DFT-LDA predicts that ordered Sn<sub>0.5</sub>Ge<sub>0.5</sub>O<sub>2</sub> (#65) (+3% strain along [001], no Poisson relaxation) has a calculated energy gap of 0.77 eV.